First-principles data

At the DFT (LDA) level, CaMgSi2P4 (I-4) shows a mean electron effective mass of 0.30 m_e.
At the HSE06+D3 level, C3ClN (P21/m) (at 3 GPa) shows a mean electron effective mass of 0.93 m_e.
According to hybrid DFT (HSE06), Sr4Sb2Se (I4/mmm) has a mean electron effective mass of 0.14 m_e.
At the SCAN+rVV10 level, PbGeBr4 (P2/m) shows a mean electron effective mass of 0.39 m_e.
At the hybrid DFT (HSE06) level, CsSbSeTe (R3m) shows a mean electron effective mass of 0.17 m_e.
According to DFT (PBEsol), mercuric fluoride (P42/mnm) has a mean electron effective mass of 0.39 m_e.
According to DFT (r2SCAN), ScInSe2 (R-3m) (remark: doubtful) has a mean electron effective mass of 0.74 m_e.
At the mBEEF level, Fr3RbBrCl3 (Amm2) shows a mean electron effective mass of 0.40 m_e.
At the TPSS level, tin dioxide (Pbca) shows a mean electron effective mass of 0.18 m_e. When SnO2 (P42/mnm) is measured, the electron mass is 0.3 m_e (density-of-states).
According to DFT (r2SCAN), AuIF6 (Fm-3m) has a mean electron effective mass of 0.56 m_e.
At the DFT (PBEsol) level, Sc3BiSeO5 (P21/m) (remark: doubtful) shows a mean electron effective mass of 0.95 m_e.
According to rVV10, C14H10As4 (P-1) has a mean electron effective mass of 0.57 m_e.
At the vdW-DF-C09 level, 1T-hafnium disulfide (-1% uniaxial strain along [0001]) shows a mean electron effective mass of 0.52 m_e.
At the r2SCAN+D3(BJ) level, C9H8BrNO (P-1) shows a mean electron effective mass of 2.65 m_e.
According to DFT (r2SCAN), C6H12N3OP (R3m) (at 8 GPa) has a mean electron effective mass of 0.91 m_e.
According to DFT (PBEsol), CsCaSbCl6 (P312) has a mean electron effective mass of 1.21 m_e.
According to DFT (LDA), C14H8Se2 (P21/c) has a mean electron effective mass of 2.17 m_e.
At the DFT (PBEsol) level, Be2Zn3S3Te2 (R3m) (+3.6% shear strain between [0001] and [1-100]) shows a mean electron effective mass of 0.20 m_e.
According to TM, BeZn2Se2Te (P3m1) (+1.5% biaxial strain in the (10-10) plane) has a mean electron effective mass of 0.14 m_e.
At the DFT (LDA) level, cyclohexasulfur (sulfur) (+1.5% biaxial strain in the (0001) plane) shows a mean electron effective mass of 0.64 m_e.
According to DFT (r2SCAN), dimagnesium carbide (Fm-3m) has a mean electron effective mass of 0.27 m_e.
At the DFT (r2SCAN) level, Rb2SrF2I2 (I4/mmm) shows a mean electron effective mass of 0.37 m_e.
At the TM level, C2H12Ga2N2 (P21/c) (at 4 GPa) shows a mean electron effective mass of 1.33 m_e.
According to EV93, Ba2PbBr3I3 (P-62c) has a mean electron effective mass of 0.49 m_e.
According to DFT (PBEsol), MgCd4Zn2Te7 (Imm2) (+2% uniaxial strain along [100], other dimensions held) has a mean electron effective mass of 0.08 m_e.
At the r2SCAN+D3(BJ) level, LiH4PCO3 (P21/c) (-2.4% uniaxial strain along [010]) shows a mean electron effective mass of 0.60 m_e.
According to HSE06+D3(BJ), C2N2Se3 (Pnma) (at 3 GPa) has a mean electron effective mass of 0.61 m_e.
At the r2SCAN+D3(BJ) level, C38H22 (P21/c) (remark: doubtful: the result may have an error that comes from the set-up or the analysis) shows a mean electron effective mass of 3.25 m_e.
At the DFT (PBEsol) level, RbNaPb2P2 (P3m1) (remark: doubtful) shows a mean electron effective mass of 0.22 m_e.
According to hybrid DFT (HSE06), K2LaNb5O15 (P4/mbm) (-3.6% biaxial strain in the (001) plane, other dimensions held) has a mean electron effective mass of 0.72 m_e.
According to hybrid DFT (HSE06), Na2SiN2 (C2/m) (remark: doubtful) has a mean electron effective mass of 0.30 m_e.
According to DFT (r2SCAN), Zn2Cd2SSe2Te (Amm2) has a mean electron effective mass of 0.12 m_e.